an Ru atom occupying an Ta site in amorphous Ta4N (mean over sites) was studied in RPBE on r2SCAN geometries (remark: not checked against measurements; a learned potential made the glass), where its substitution energy (against bulk Ru and bulk Ta) equals 0.08 eV.
The reaction O-H* + Ru(acac)2(CO)2 → O-Ru(acac)(CO)2* + Hacac (Ru(acac)2(CO)2 = bis(acetylacetonato)dicarbonylruthenium) at a full inhibitor layer of bis(dimethylamino)dimethylsilane (bound by SiMe2(NMe2)2 + H* → SiC4H12N* + C2H7N; 0.7 per nm²) on methyl-functionalized amorphous SiO2 (model of SiOCH) with 2.8 Si-CH3/nm² and 1.4 OH/nm² (1.45 nm² cell) was studied in r2SCAN+rVV10 (remark: not checked against measurements; from a constrained structure, not a true saddle; one patch of a glass that a learned potential made; the slab may have a lower form), where its transition-state energy (relative to the separated reactants) equals 0.58 eV, its activation barrier (from the adsorbed state) equals 1.40 eV and its shift of the transition-state energy by the inhibitor (inhibited less uninhibited surface, each at its best site) equals 0.28 eV.
Sb substitutional at the Sn site of freestanding single-layer SnO was studied in HSE (remark: such values missed their lab check), where its transition level above valence band (+1/-1) equals 2.55 eV, its transition level below conduction band (+1/-1) equals 1.45 eV and its transition level relative to the vacuum level (+1/-1) equals -3.55 eV.
a monolayer of GeSe isostructural with SnS (uniform polarization reversal at fixed lattice) was studied in HSE06 on r2SCAN+rVV10 geometries (remark: not checked against measurements; not at this method's own saddle), where its switching barrier equals 366.29 meV per 4-atom cell.
A Ga atom (neighbours O at 1.91, 1.92, 1.95, 2.02 and 2.06 Å; nearest metal Ga at 2.96 Å; 5.12 Å from the defect) at an O vacancy (charge +1; the missing O was bonded to 4 Ga; nearest metals Ga at 1.9 Å, Ga at 2.2 Å, Ga at 2.3 Å, Ga at 2.4 Å and Ga at 3.5 Å) in amorphous In-Ga-O with In:Ga = 1:5 was studied in LAK on r2SCAN geometries (remark: not checked against measurements; a learned potential made the glass; it may ionize in a larger cell; the isotropic part lacks core polarization; this form is never the stable one in HSE06), where its isotropic ⁶⁹Ga hyperfine coupling equals 121 MHz, its principal ⁶⁹Ga hyperfine value (smallest in size) equals 118 MHz, its principal ⁶⁹Ga hyperfine value (middle in size) equals 118 MHz and its principal ⁶⁹Ga hyperfine value (largest in size) equals 126 MHz.
An O atom (in C4FeO4; bonded to C; one of 4 alike) of reacted Fe(CO)5 (split into C4FeO4 (on Cu) and CO (on Cu)) on clean Cu(111) surface (coverage 1.14 per nm²) was studied in r2SCAN+rVV10 (remark: other products may be lower), where its bond length O-C equals 1.17 Å and its height above the adsorbate-free surface's top heavy atom equals 2.5 Å.
Within dielectric-dependent range-separated hybrid r2SCAN, Ti-for-Zr substitution in a freestanding 1T-phase ZrSe2 monolayer is found to have a most stable charge with Fermi level in mid gap of 0.00 e, a highest stable charge of 0.00 e and a lowest stable charge of -1 e.
an adlayer of MoCp on Mo/Si-terminated tetragonal MoSi2(110) (1.61 nm² cell) was studied in rev-vdW-DF2 (remark: at best metastable in rev-vdW-DF2; a forced packing, past saturation), where its work function (5.6 per nm²) equals 3.82 eV and its mean Bader charge per adsorbate (5.6 per nm²) equals -0.02 e.